Calculated properties

Zn₂SnO₄ (P₄₁₂₂) with Sb replacing 12.5% of the Zn atoms, i.e. 3.1×10²¹ Sb atoms per cm³, periodic array of neutral dopants, site beside 4 O, at the undoped r2SCAN lattice, site symmetry 2, no spin-orbit coupling by TASK on r2SCAN geometries (remark: not checked against measurements) => shift on doping of the lowest level into which the conduction band edge splits -2.628 eV, spectral weight of the lowest level into which the conduction band edge splits 34 %, shift on doping of the second-lowest level into which the conduction band edge splits 0.505 eV, spectral weight of the second-lowest level into which the conduction band edge splits 58 %
diamond cubic Si in Fd-3m, Ge on Si's site next to Se on Si's site, charge +1, spin 1/2, about C3v symmetry, nucleus: Ge with 3 Si at 2.37 to 2.38 Å and 1 Se at 2.66 Å, part of the defect and with the most spin by hybrid DFT (HSE06) (remark: probably depends on the cell's size; the isotropic part lacks core polarization) => principal ⁷³Ge hyperfine value (smallest in size) -2.72 MHz, principal ⁷³Ge hyperfine value (middle in size) -2.72 MHz, principal ⁷³Ge hyperfine value (largest in size) -24.3 MHz
a-Ga-Zn-O (cation ratio Ga:Zn = 1:5), O atom (bonded to 2 Ga and 1 Zn; 3.00 Å from the defect) at an O vacancy with one H 2.3 Å away (charge -1; as H on metal; the missing O was bonded to 2 Ga and 1 Zn; the metals nearest to the vacant site are Ga at 1.6 Å, Ga at 1.8 Å, Zn at 2.5 Å, Zn at 2.9 Å and Zn at 3.3 Å) by DFT (r2SCAN) (remark: such values missed their lab check; a learned potential made the glass; metals trap two of the electrons, and in HSE06 such forms are almost never as stable as charge +1) => quadrupole coupling C_Q of ¹⁷O -3.56 MHz, field-gradient asymmetry η 0.48
Ba,W-codoped polar orthorhombic HfO₂ (Pca2₁) with 3.12% Ba and 3.12% W on the cation sites, stress-free, one quasi-random Hf30BaWO64 cell, single domain, axis 1 the long one and 3 along the polarization as counted from fluorite by DFT (LDA) (remark: not checked against measurements) => piezoelectric constant e33 -1.69 C/m², piezoelectric constant e31 -1.77 C/m², piezoelectric constant e32 -1.39 C/m², piezoelectric constant e15 -0.18 C/m², piezoelectric constant e24 0.77 C/m²
alpha-Al₂O₃ in R3̄c, nearest-neighbor Ge_{Al}–C_{Al} pair, charge -1, spin 1/2, about C3 symmetry, nucleus: O with 3 Al at 1.84 to 1.93 Å and 1 Ge at 1.89 Å, 1.89 Å from the atom with the most spin, mean of 3 alike by hybrid DFT (HSE06) (remark: this charge is never the stable one) => principal ¹⁷O hyperfine value (smallest in size) -64.2 MHz, principal ¹⁷O hyperfine value (middle in size) -64.7 MHz, principal ¹⁷O hyperfine value (largest in size) -116 MHz, core-polarization part of the isotropic ¹⁷O hyperfine coupling 13.1 MHz
the reaction MoBr2* + H* → MoBr* + HBr* on Si-terminated Mo5Si3(110) by RPBE//rev-vdW-DF2 (remark: no saddle, and the path may rise further; the top lies below the separated reactants or products) => energy of the proposed path's top above the separately adsorbed reactants 2.10 eV
bilayer of WSiGeN4 (N-Si-N-W-N-Ge-N from the bottom) on MoSi2N4 in AbBcBbA BcCaCcB stacking, sites lettered from the bottom, anions in capitals, strained to a common lattice by optB86b-vdW (remark: not checked against measurements) => valence band maximum relative to the vacuum above -5.779 eV, conduction band minimum relative to the vacuum above -4.295 eV
Ge(111), with one H on each top Ge atom, etch step (*Ge)SiH(OH)2 + HCl(g) → *GeH + SiHCl(OH)2(g) (HCl breaking the last Si-Ge back bond), 1.25 nm² cell by r2SCAN+rVV10 => Si-Cl distance at the transition state (a bond that the reaction forms) 2.80 Å, Ge-H distance at the transition state (a bond that the reaction forms) 1.82 Å, Cl-H distance at the transition state (a bond that the reaction breaks) 1.79 Å, Si-Ge distance at the transition state (a bond that the reaction breaks) 2.72 Å, lower bound on the transition state's imaginary frequency 583 cm-1
borosilicate glass with four B to 15 Si (modelled as Si30B8O72), one N2 molecule, at one cell's bottleneck, in a ring of 9 Si, 1 B and 10 O atoms, centred 1.98 Å from the nearest atom of the undisturbed glass, closest contact N to B 2.50 Å, at the transition state by r2SCAN+rVV10 (remark: the glass is a bond-switching model) => Bader charge of the molecule -0.02 e, bond length in the molecule 1.112 Å, largest displacement of an atom of the glass 0.70 Å, strain energy of the glass 0.44 eV
adsorbed F atom on suspended monolayer SnSe with the puckered, black-phosphorus-like structure by rev-vdW-DF2 => most stable charge with Fermi level in mid gap -1 e
gaseous MnO3, name: manganese trioxide by binary-encounter-Bethe (BEB) theory on G0W0 levels//ωB97X-D3(BJ) (remark: not checked against measurements) => total electron-impact ionization cross section at 200 eV 6.83 Å², total electron-impact ionization cross section at 500 eV 4.48 Å², total electron-impact ionization cross section at 1000 eV 2.85 Å²
wurtzite ZnO in P6₃mc, nearest-neighbor v_{Zn}–N_{O} pair, net spin 2 μB at charge +1 and 1 μB at charge 0, in a metastable form at charge +1 by HSE06 + one-dimensional multiphonon theory (remark: one charge is never the lowest (negative U); other routes probably dominate; such values missed their lab check badly, and real capture can be far faster) => direct multiphonon capture cross-section at 300 K (electron capture at charge +1) 1.6e-18 cm², direct multiphonon capture cross-section at 150 K (electron capture at charge +1) 2.7e-19 cm², direct multiphonon capture cross-section at 450 K (electron capture at charge +1) 3.1e-18 cm², direct multiphonon capture coefficient at 300 K (electron capture at charge +1) 3.7e-11 cm³/s, activation energy of the capture cross-section near 300 K (electron capture at charge +1) 0.05 eV
β-Si₃N₄(0001) surface terminated with 6.0 NH₂ and 6.0 NH per nm², band of the Si-N stretch of NH2 bonded to Hf and Si (3 modes per cell) at the reacting site before the step N-H* + N-Hf(NH2)3* → (N)2Hf(NH2)2* + NH3 (earlier: HfCl4 binds at N-H and loses Cl as HCl, then NH3 replaces the grafted group's Cl with NH2, releasing HCl (three times)), 1.5 nm² cell by DFT (PBEsol) (remark: not checked against measurements; rough, from few k-points) => infrared intensity (per cell, summed over both in-plane directions) 320 km/mol
amorphous oxide with a metal composition of In:Ga:Zn = 2:1:2, Ga atom (neighbours O at 1.84, 1.97, 1.99 and 2.19 Å; H at 1.56 Å; nearest metal Ga at 3.07 Å; 1.56 Å from the defect) at an O vacancy with one H 2.9 Å away (charge -1; as H on metal; the missing O was bonded to 2 Ga and 1 Zn; the metals nearest to the vacant site are In at 2.1 Å, In at 2.1 Å, Zn at 2.2 Å, Zn at 3.3 Å and Ga at 3.4 Å) by DFT (r2SCAN) (remark: such values missed their lab check; a learned potential made the glass; it may ionize in a larger cell; metals trap two of the electrons, and in HSE06 such forms are almost never as stable as charge +1; includes a lasting rearrangement of the glass; the sign means little, as η is near 1) => quadrupole coupling C_Q of ⁷¹Ga 18.3 MHz, field-gradient asymmetry η 0.94
Cl diffusion along the Σ11 (113)[1-10] symmetric tilt grain boundary in fcc Ir by RPBE (remark: the same calculation in r2SCAN missed its lab check) => activation energy including any defect formation (along [1-10]) 2.25 eV, activation energy including any defect formation (along [33-2]) 3.03 eV, activation energy in the easiest direction minus the bulk's -0.73 eV, activation energy in the easiest direction minus the bulk's, plus the segregation energy -1.74 eV
EtOH adsorbed on GaN(0001), with three F for every four top Ga atoms, coverage 0.95 per nm², intact by RPBE-D3//r2SCAN+rVV10 (remark: not checked against measurements; the slab has an unscreened polarization field; a bond of the surface opens) => adsorption energy (negative if bound) -1.81 eV
isolated manganese adatom on the (111) surface of silver subjected to 3% tensile biaxial strain by DFT (PBEsol) (remark: the same calculation in r2SCAN+rVV10 missed its lab check on metal adatoms) => adsorption energy from the free atom (negative if bound) -2.293 eV
Os₂Al₃ in I4/mmm, isolated [110] wire in vacuum, 1.18 nm in diameter,, 35 atoms per repeat, as Al21Os14 by RPBE on rescaled r2SCAN geometries (remark: this method missed its lab check on elements' work functions; partly reconstructed from the ideal cut) => work function 4.18 eV
4H-SiC, Ru_{Si}, 4H polytype, charge -1, spin 1/2, on the hexagonal site of Si, about Cs symmetry, nucleus: C with 3 Si at 1.83 Å and 1 Ru at 2.07 Å, 2.07 Å from the atom with the most spin by DD-PBE0 on HSE06 geometries => isotropic ¹³C hyperfine coupling a 15.4 MHz, axial ¹³C hyperfine coupling b (A∥ = a + 2b) 6.56 MHz, net spin on the atom (in its Voronoi cell) 0.076 electrons
CH₃ adsorbed on the mixed aluminum/cobalt-terminated (110) face of CoAl already carrying 14.3 aluminum adatoms per square nanometer, 0.91 nm² cell by rev-vdW-DF2 => shortest bond from adsorbate C to surface Al 1.97 Å, C-H bond length within the adsorbate 1.10 Å
Pt in Fm3̄m, indium replacing platinum at the pure edge (1/2)⟨110⟩ dislocation, Burgers vector 1/2⟨110⟩, line along ⟨112⟩, glide plane (111), one defect per 9.6 Å of line by DFT (PBEsol) (remark: the same calculation in r2SCAN missed its lab check in other metals) => binding energy to the dislocation (positive if they attract) 0.50 eV
clean AlN(101̄0), surface Al atom (bonded to H and 3 N; 0.1 Å above the adsorbate-free surface's top heavy atom; one of 2 alike) beside reacted trisilylamine (split into H7NSi3 (on N) and 2 × H (on Al)), coverage 1.08 per nm² by r2SCAN on r2SCAN+rVV10 geometries (remark: other products may be lower) => Bader charge of Al (ground state) 2.36 e, Bader charge of Al (with the core hole, counting its charge) 2.53 e
oxygen vacancy with incorporated nitrogen near the interface between amorphous Al₂O₃ and the amorphous InGaZnO₄ beneath it, 0.7 Å into the amorphous InGaZnO4 from interface 2 by DFT (r2SCAN) (remark: one site in one model; a metastable level in HSE06; the glass itself may hold the carrier; the passivant doesn't stay bonded at the defect; includes a wider rearrangement of the stack; an unsure charge correction; its depth differs with its charge; the same calculation in HSE06 missed its lab check) => transition level above valence band of amorphous InGaZnO4 (+5/+4) 0.99 eV
amorphous In-Ga-Zn oxide (In:Ga:Zn = 2:1:3), O atom (bonded to 4 Zn; 3.61 Å from the defect) at an O vacancy (charge +2; the missing O was bonded to 2 Ga and 1 Zn; nearest metals Ga at 1.4 Å, Zn at 2.2 Å, Ga at 2.5 Å, Zn at 2.7 Å and Zn at 2.8 Å) by HSE06 on r2SCAN geometries (remark: such values missed their lab check; a learned potential made the glass; includes a lasting rearrangement of the glass) => quadrupole coupling C_Q of ¹⁷O -2.79 MHz
amorphous oxide with a metal composition of In:Ga:Zn = 3:2:1, Ga atom (bonded to 5 O; 3.80 Å from the defect) at an O vacancy with one H 2.9 Å away (charge -1; as H on metal; the missing O was bonded to 1 In, 1 Ga and 2 Zn; the metals nearest to the vacant site are Ga at 1.7 Å, In at 1.9 Å, Zn at 2.2 Å, Zn at 2.3 Å and In at 3.6 Å) by DFT (r2SCAN) (remark: such values missed their lab check; a learned potential made the glass; it may ionize in a larger cell; metals trap two of the electrons, and in HSE06 such forms are almost never as stable as charge +1) => quadrupole coupling C_Q of ⁷¹Ga 10.6 MHz, field-gradient asymmetry η 0.47
Cd-doped 3C-SiC (F-43m) with 6.25% of the Si sites substituted (3.0×10²¹ cm⁻³), periodic array of neutral dopants, at the undoped r2SCAN lattice, no spin-orbit coupling by TASK on r2SCAN geometries (remark: not checked against measurements; its carriers are neither clearly free nor bound) => shift of the conduction band edge on doping (aligned at the host's cores) 0.380 eV, spectral weight kept by the conduction band edge 86 %, share of the conduction band edge on Cd 7.7 %, spin splitting of the conduction band edge (minority minus majority) 0.041 eV
second transition state of water attack on the SiGe model cluster Si(GeH₃)(OH)F-GeH₃ in aqueous solution (Si–Ge cleavage pathway), 3 further explicit waters, in pure water, associative path; at this point: Si-Ge breaks by B3LYP-D4/C-PCM => Si-Ge distance (bond to the leaving group) 3.059 Å, magnitude of the imaginary frequency 94 cm-1
α-cristobalite SiO2(101) with 4.9 single silanols per nm², O atom (in C4H10AlO3; bonded to O and Al; accepting an H bond from O) of the adsorbed product of the step O-AlEt2* + O3 → O-AlEt(OOOEt)* (earlier: AlEt3 monomer binds at O-H and loses Et as C2H6), coverage 0.61 per nm² by r2SCAN ΔSCF on r2SCAN+rVV10 geometries (remark: its lab check passed, but had no case like this; the product may have lower forms) => core-level O 1s binding energy (from the vacuum level of the adsorbate-free surface, calibrated to one measured line) 537.61 eV, core-level O 1s binding-energy shift (relative to the substrate's own line) -0.36 eV, initial-state part of the O 1s shift (relative to the substrate's own line) 0.29 eV, final-state (screening) part of the O 1s shift (relative to the substrate's own line) -0.65 eV
Re in P6₃/mmc, lithium diffusion by exchange with a vacancy, on Re's site, paired with a vacancy of Re by PBEsol on r2SCAN geometries (remark: the same calculation in r2SCAN missed its lab check on differences between solutes) => activation energy of diffusion with equilibrium vacancies 5.05 eV, activation energy of diffusion at a fixed vacancy concentration 1.56 eV
aqueous-phase scission of the gallium–nitrogen bond in Ga(OH)F(H₂O)-NHGa(OH)₂(H₂O) (a molecular model for GaN) by the HF₂⁻ ion, 3 further explicit waters, etchant at 1 mol/L, a path on which the metal first binds the new group by ωB97M-V/SMD//B3LYP-D4 (remark: this method missed its lab check; includes the metal's uptake of water; the metal may hold too few waters; forms with a further bridge, which can be much lower, were left out) => Gibbs energy of the reactant complex relative to the separated reactants (25 °C) 6.0 kJ/mol, Gibbs energy of the first transition state relative to the separated reactants (Ga-F forms, 25 °C) 11.9 kJ/mol, Gibbs energy of the first intermediate relative to the separated reactants (with the bond whole and a new group other than water on the metal, 25 °C) -30.6 kJ/mol, Gibbs energy of the second transition state relative to the separated reactants (Ga-F forms, 25 °C) -5.4 kJ/mol, Gibbs energy of the second intermediate relative to the separated reactants (with the bond whole and a new group other than water on the metal, 25 °C) -38.8 kJ/mol, Gibbs energy of the third transition state relative to the separated reactants (Ga-N breaks and H transfer, 25 °C) 28.6 kJ/mol
cubic SrTiO3 (Pm-3m) with Hf on 6.25% of the Ti sites (1.0×10²¹ cm⁻³), periodic array of neutral dopants, at the undoped r2SCAN lattice, no spin-orbit coupling by HSE06 on r2SCAN geometries (remark: not checked against measurements; forms that distort the whole host were lower) => number of free carriers per dopant in the host's bands 0.00, calculated gap between the doped cell's filled and empty bands (at the sampled k-points) 3.376 eV
HF-mediated Zn–Te bond scission in the ZnTe model cluster Zn(OH)(H₂O)₂-TeH in water, 3 further explicit waters, etchant at 1 mol/L, a path on which the metal first binds the new group by LC-ωPBE-D3(BJ)/SMD//B3LYP-D4 (remark: this method missed its lab check; a structure keeps a stray imaginary mode; includes the metal's uptake of water; the metal may hold too few waters) => Gibbs energy of the second transition state relative to the separated reactants (Zn-Te breaks, 25 °C) 17.1 kJ/mol